compound	symmetry	case	method	mean isomer shift against EuF3 [mm/s]
Eu₃Sc₂O₇ (europium scandium oxide)	Cmc2₁, no. 36	151Eu Mössbauer spectrum	r²SCAN	-2.9